Computed values

rev-vdW-DF2 predicts that a neutral Sr-on-Ca antisite (Sr_Ca) in Sr2CaCu2 [P4/mbm] (periodic cell with 30 atoms) has a DOS within ~0.4 eV of EF of 0.634 states/eV per atom.
LDA+U predicts that a neutral Li interstitial in YUO4 [I41/amd] (24-atom cell) (remark: doubtful) has a DOS within ~0.4 eV of EF of 0.126 states/eV per atom and a spin polarization near the Fermi level of 97.58 %.
r²SCAN gives In4La2PtLi [Pm] a DOS within ~0.4 eV of EF of 0.566 states/eV per atom.
OFR2 gives Pt substituting for Ru in Ru2Co3Cu5 [P-6m2] (25% Pt) (remark: doubtful) a DOS within ~0.4 eV of EF of 0.719 states/eV per atom, a spin polarization near the Fermi level of -19.62 %, a net spin magnetisation per cell of 6.682 Bohr magnetons and a maximum atom-resolved spin moment of 1.801 Bohr magnetons.
r²SCAN predicts that 1T-TaS2 [P-3m1] has a DOS within ~0.4 eV of EF of 0.478 states/eV per atom.
vdW-DF-C09 gives a neutral Pd-on-Ga antisite (Pd_Ga) in MgPdGa [I4mm] (periodic cell with 27 atoms) a DOS within ~0.4 eV of EF of 0.327 states/eV per atom.
MS2 gives TiCr2O6 [P-31m] a DOS within ~0.4 eV of EF of 0.355 states/eV per atom, a spin polarization near the Fermi level of 100 % and a maximum atom-resolved spin moment of 2.079 Bohr magnetons.
BEEF-vdW gives Hf2TiOs [P4/mmm] a DOS within ~0.4 eV of EF of 1.146 states/eV per atom.
GGA-PBEsol predicts that Yb2CdS4 [I41/amd] has a DOS within ~0.4 eV of EF of 3.407 states/eV per atom.
HSE12s gives ordered Ta0.9375Nb0.0625 [Cmmm] a DOS within ~0.4 eV of EF of 1.143 states/eV per atom.
AM05 gives a neutral Ag vacancy in Ru6IrAg [P4/mmm] (32-atom cell) a DOS within ~0.4 eV of EF of 1.275 states/eV per atom.
GGA-PBEsol predicts that ZnSnCSe [I212121] has a DOS within ~0.4 eV of EF of 0.063 states/eV per atom.